hydroxylated monoclinic HfO2(-111), with 2.3 terminal OH and 2.3 bridging OH per nm², after adding 3.1 HF per nm², one impact of a neutral 25 eV Ar atom, 0° incidence (along the normal), aimed 0.1 Å from the top Hf atom, passing an F 0.3 Å above the top at 0.69 Å and an Hf 1.6 Å below the top at 0.10 Å, slab temperature 0 K, depths from the uppermost host atom, positive into the slab
functional: r2SCAN molecular dynamics
remark: the total energy wasn't well conserved; one trajectory, not a mean
projectile's kinetic energy 58.3 fs into the simulation: 2.66 eV
projectile's kinetic energy 96.4 fs into the simulation: 1.64 eV
projectile's kinetic energy 118.4 fs into the simulation: 1.74 eV
projectile's kinetic energy 140.4 fs into the simulation: 1.78 eV
projectile's kinetic energy 181.6 fs into the simulation: 1.79 eV

Si(111), with one H on each top Si atom, after 5.2 exchanges per nm² of H for F, one impact of a neutral 50 eV Ar atom, incident along the normal, aimed at a point 0.1 Å from the highest Si atom, on a line that passes 0.10 Å from H 1.5 Å above the top and 0.10 Å from Si at the top, slab at 0 K, depths below the host's highest atom, negative above it
functional: r2SCAN molecular dynamics
remark: one trajectory, not a mean
projectile's kinetic energy 0.8 fs into the simulation: 50.00 eV
projectile's kinetic energy 5 fs into the simulation: 49.89 eV
projectile's kinetic energy 9.2 fs into the simulation: 48.91 eV
projectile's kinetic energy 13.4 fs into the simulation: 44.05 eV
projectile's kinetic energy 16.7 fs into the simulation: 34.65 eV
projectile's kinetic energy 18.2 fs into the simulation: 30.07 eV